monoclinic Cs2BaPb2Te4 (space group C2/m) by HSE06 => electron effective mass 0.30 electron masses
triclinic tungsten sulfide tetrabromide (WSBr4) (space group P-1), at 2 GPa by HSE06+D3 => electron effective mass 2.31 electron masses
monoclinic Ca2Cu2Cr2TeS5 (space group Pm) by SCAN+rVV10 (remark: doubtful) => electron effective mass 0.57 electron masses
Ga2Se2S (space group R3m) by r²SCAN+rVV10 (remark: doubtful: the cells may differ in a second way, such as a distortion that only some of them made, so their differences needn't come from the stated change) => electron effective mass 0.33 electron masses
trigonal Zn7BeSe7Te (space group P3m1) by r2SCAN => electron effective mass 0.14 electron masses
rhombohedral BeMg3S2Se2 (space group R3m), (10-10) in-plane biaxial strain of -2.25% by HSE06 => electron effective mass 0.26 electron masses
beta-caesium lead bromide, (001) in-plane biaxial strain of -1.2% by HSE06 => electron effective mass 0.24 electron masses
SnZn2SeTe2 (space group P3m1) by TASK => electron effective mass 0.55 electron masses
triclinic C20H17ClN2O4 (space group P1) by HSE06+D3 (remark: doubtful) => electron effective mass 5.17 electron masses
trigonal ZnHgSSe (space group P3m1), (10-10) in-plane biaxial strain of -3% by HSE06 => electron effective mass 0.11 electron masses
PbGe2Cl6 (space group C2/m), -1% uniaxial strain along [100] by HSE06 => electron effective mass 0.52 electron masses
rhombohedral ZnAs2Te (space group R3m), (0001) in-plane biaxial strain of +0.5% by r²SCAN+D4 (remark: doubtful) => electron effective mass 0.23 electron masses
rhombohedral PbMnC2O6 (space group R-3m) by optB88-vdW => electron effective mass 0.73 electron masses
tetragonal Ge2Sn3ZnO6 (space group P4mm), at 2 GPa by rVV10 => electron effective mass 0.38 electron masses
trigonal CdHg3Zn4S8 (space group P3m1) by r2SCAN => electron effective mass 0.12 electron masses
tetragonal RbMg4Sb3 (space group P4/mmm), -1% [001] uniaxial strain by HSE06 => electron effective mass 0.36 electron masses
tetragonal LiCuBi2O2S2 (space group P-4m2) by rev-vdW-DF2 => electron effective mass 0.34 electron masses
cubic LiLuNiPb (space group F-43m), (001)-plane biaxial strain: +1.5%, cell clamped out of plane by LDA (remark: doubtful: the gap is so narrow that the bands may be inverted) => electron effective mass 0.63 electron masses
AuBiO2 (space group C2/m) by r2SCAN => electron effective mass 0.29 electron masses
rhombohedral YAl3O6 (space group R-3) by r2SCAN => electron effective mass 0.47 electron masses
triclinic C5H7N11O6 (space group P-1), at 2 GPa by rVV10 (remark: doubtful) => electron effective mass 5.56 electron masses
LiTaPtZn (space group F-43m) by HSE12s => electron effective mass 1.79 electron masses
monoclinic SrPb2SnTe3S (space group Pm) by LDA => electron effective mass 0.36 electron masses
Ga4TeSeS2, sheet, +0.75% uniaxial strain along a shortest lattice vector by MS2 => electron effective mass 0.24 electron masses